Computed values

With HSE06 + SOC, we obtain for positive charge carriers (holes) in Sr3SeO6 in P2_1/c, #14 (remark: The holes are so heavy that they may hop rather than move in bands, which the calculation assumes) a maximum PF/τ at 300 K of 9.9 ×10¹⁰ W/(m K² s) and a maximum PF/τ at 600 K of 12 ×10¹⁰ W/(m K² s).

Calculations on electrons in the conduction band of Sc2(SeO3)2(SeO4) in P2_1/c, #14 with DFT-HSE06 yield a maximum PF/τ at 600 K of 9.4 ×10¹⁰ W/(m K² s) and a maximum PF/τ at 900 K of 9.1 ×10¹⁰ W/(m K² s).

With HSE06 + SOC, we obtain for positive charge carriers (holes) in YBiO3 in R3c, #161 a maximum PF/τ at 300 K of 15 ×10¹⁰ W/(m K² s), a maximum PF/τ at 600 K of 24 ×10¹⁰ W/(m K² s) and a maximum PF/τ at 900 K of 23 ×10¹⁰ W/(m K² s).

With HSE06 + SOC, we obtain for positive charge carriers (holes) in Rb2PtCl6 in Fm-3m, #225 a maximum PF/τ at 300 K of 14 ×10¹⁰ W/(m K² s), a maximum PF/τ at 600 K of 17 ×10¹⁰ W/(m K² s) and a maximum PF/τ at 900 K of 19 ×10¹⁰ W/(m K² s).